Simulation summary

- Bi2MgO6 (Pnma): r²SCAN net magnetic moment 0.00 μB/atom
- CsTa9W4GaBi4 (P2/m): r²SCAN formation energy -0.07 eV/atom
- MgB4 (Pnma), (210) slab: HSE06, as a correction to r2SCAN+rVV10 (remark: about 1.6 eV less on a face of like energy) ionisation energy by HSE06 at the most stable face 3.85 eV, electron affinity by HSE06 3.18 eV
- KNaSbAsF10 (P1): r2SCAN+rVV10 shear modulus 8 GPa, Young's modulus 19 GPa